Crystal	System	Method	Remark	TS energy shift, covered minus clean surface, gas-referenced [eV]
reaction chd* → cyclo[CH2CHCHCHCHCH]* + H* on Mo(110) precovered with 2.3 (Cp) per nm²	1.75 nm² cell, chd: 1,3-cyclohexadiene	rev-vdW-DF2	this method missed its lab check on clean surfaces' barriers; the clean surface's cell may differ in width	0.43
dissociation of adsorbed SiHCl3 into adsorbed SiCl3 and H on the F-covered, Si-terminated Mo3Si(110) surface (14.8 F nm⁻²)	periodic surface cell of 1.35 square nanometres	RPBE//rev-vdW-DF2	the layer has a lower arrangement that the search missed; the surface itself rearranges; counts from the reactant's rearranged layer; the top may be too high, as its layer is in a higher form than the reactant's; may include a further rebuilding of the surface; the barrier may be too low, as DFT didn't follow the whole path; it binds differently on the clean surface; the clean surface's value is doubtful	2.51
Si3H8* scission to SiH3SiH2SiH2* + H* on Si-terminated IrSi (011) (axis convention b < a < c) precovered by 8.9 Cl nm⁻²	periodic surface cell of 1.57 square nanometres	optB88-vdW//rev-vdW-DF2	the same calculation in rev-vdW-DF2 missed its lab check on clean surfaces' barriers; the saddle has no imaginary mode on a rigid slab; DFT didn't follow the whole path; it binds differently on the clean surface; the clean surface's value is doubtful	0.42
reaction CH3OH* → CH3* + OH* on Rh(111) precovered with 1.9 (EtCp) per nm²	periodic surface cell of 1.57 square nanometres	rev-vdW-DF2	this method missed its lab check on clean surfaces' barriers; it binds differently on the clean surface; the clean surface's cell may differ in width	0.31